Calculated properties

[r2SCAN on HSE06 geometries] c-Si, zirconium interstitial (Zr_{i}), charge +2, spin 1, about C3v symmetry, nucleus: Si with 4 Si at 2.35 Å, 6.12 Å from the atom with the most spin, mean of 6 alike: atomic spin population (Voronoi partitioning) = 0.009 electrons